Simulation summary

| formula | space group | method | transport spin polarisation Pt (negative for minority spin) [%] | rms Fermi velocity [10⁵ m/s] | lowest Drude plasma frequency in any crystal direction [eV] | ρλ figure of merit [10⁻¹⁶ Ω m²] | best-axis ρλ product [10⁻¹⁶ Ω m²] | ρλ figure of merit along the least favorable axis [10⁻¹⁶ Ω m²] |
|---|---|---|---|---|---|---|---|---|
| monoclinic CsPt₂Bi₂ | C2/m, monoclinic | r²SCAN+rVV10 | 0.00 | 6.12 | 0.85 | 25.0 | 15.1 | 320.6 |